We ran r2SCAN+U on Ni2O3 [R-3] and found that its magnetization M is 0.40 Bohr magnetons per atom.